Computed values

Compound & Symmetry & Theory & Result \\
\hline
La-Rh-In compound La$_2$Rh$_2$In & P4/mbm & r2SCAN meta-GGA & E$_{form}$ -0.78 eV per atom \\
W2Fe7Ga3 & Immm & r2SCAN meta-GGA & density 10.55 g/cc; decomposition energy (negative if stable) 129 meV atom⁻¹; cohesive energy 4.73 eV per atom; D(E$_F$) 0.54 per eV per atom \\
SrV$_2$O$_{10}$As$_2$ & P2$_1$2$_1$2$_1$ & r2SCAN+U & density 4.23 g/cc; decomposition energy (negative if stable) -15 meV atom⁻¹ \\
Ir-Cu compound IrCu & P4/nmm & r2SCAN meta-GGA & theoretical band gap 0.00 eV \\
indium oxide (InO) & I4/mmm & HSE06 hybrid DFT & theoretical min. direct gap 1.64 eV; theoretical fundamental gap including spin–orbit effects 1.64 eV \\
orthorhombic SiP & Cmc2$_1$ & the study of doping limits (r2SCAN+rVV10, against HSE06's band edges) & n-type doping limit below the conduction band minimum -0.49 eV; p-type doping limit relative to the valence band maximum -0.30 eV; minimum of the electron and hole doping limits -0.49 eV \\
gallium titanium vanadium oxide (GaTi$_2$VO$_8$) & P2/c & r2SCAN+rVV10 & net magnetization 0.00 Bohr magnetons per atom \\
Be7P3ON9 & Pmm2 & r2SCAN+rVV10 & net magnetization 0.00 Bohr magnetons per atom \\